Crystal & Symmetry & Method & Computed bandgap [eV] \\
\hline
Ti2B & R3m, rhombohedral & HSE12s & 0.00 \\